Computed values

RbFeO3 (Pnma) by r²SCAN → atomic volume 17.1 A^3/atom
K3IrO5 (C2/m) by HSE → computed E_g 2.28 eV
Al2GeNiO6(11-26) surface (R3) by r²SCAN+U → surface energy γ 1.81 J/m^2
RbTi2N3 (Cmc21) by r²SCANh → computed E_g 2.40 eV
La32Sn23 (I-4) by r²SCAN → atomic volume 34.5 A^3/atom
Co7Ge(110) surface (C2/m) by r²SCAN → vacuum work function 4.45 eV
MnSi4Ti (F222) by r²SCAN → average energy of a set of vacancies 1.14 eV
AsO6Pr3 (Cc) by r²SCAN → formation energy per atom -3.04 eV atom⁻¹
Ga8Sn3O16 (P-3m1) by r²SCAN → magnetic moment per atom 0.00 Bohr magnetons per atom
Li4Ca3Si2N6 (C2/m) by r²SCAN → D_calc 2.86 g/cm³, cohesive energy per atom 4.53 eV atom⁻¹
MnMo17S36 (Amm2) by r²SCAN+rVV10 → compression modulus 56 GPa
CsNdTe2 (R-3m) by G0W0@r²SCAN (remark: 4f levels left out) → quasi-particle gap from single-shot GW 2.50 eV
EuB2O4 (Pccn) by r²SCAN → compression modulus 104 GPa
RbS10TaW4 (Amm2) by HSE → computed E_g 2.19 eV
cadmium orthosilicate (Fd-3m) by r²SCAN → D_calc 6.41 g/cm³, energy relative to competing phases 119 meV atom⁻¹, cohesive energy per atom 4.55 eV atom⁻¹
wurtz-kesterite Ag2S4SiZn by r²SCAN → D_calc 4.36 g/cm³, energy relative to competing phases -15 meV atom⁻¹, cohesive energy per atom 3.58 eV atom⁻¹; vs experimental value: density 4.366 g/cm³ (monoclinic, calculated from X-ray cell)